Q: What does HSE06 on r²SCAN geometries give for SnO2 (P42/mnm) with V on 4.17% of the Sn sites (1.1×10²¹ cm⁻³) (periodic array of neutral dopants, at the undoped r2SCAN lattice, no spin-orbit coupling) (remark: not checked against measurements)?
A: The V share of the CB edge is 0.7 % and the exchange splitting of the conduction band minimum (minority minus majority spin) is 0.003 eV.